{"formula": "(110)-oriented orthorhombic Hf3 Se1 surface", "sg": "Cmcm, no. 63", "case": "10.1-Å-thick slab", "xc": "vdW-DF-cx", "density of states within about 0.2 eV of the Fermi energy [states/eV per atom]": 0.989}
{"formula": "(110)-oriented tetragonal Ge1 Rh2 Si1 Sr1 surface", "sg": "P4/nmm, no. 129", "case": "4.2-Å-thick slab", "xc": "r²SCAN+SOC", "remark": "doubtful", "density of states within about 0.2 eV of the Fermi energy [states/eV per atom]": 0.502}
{"formula": "NiGe", "sg": "P4/nmm", "case": "(001) surface, 9.6 Å film", "xc": "r²SCAN+rVV10", "remark": "doubtful", "density of states within about 0.2 eV of the Fermi energy [states/eV per atom]": 0.581}
{"formula": "(111)-oriented cubic Ga1 Rh3 surface", "sg": "Pm3̄m, no. 221", "case": "6.6-Å-thick slab", "xc": "GGA-PBEsol", "density of states within about 0.2 eV of the Fermi energy [states/eV per atom]": 1.232}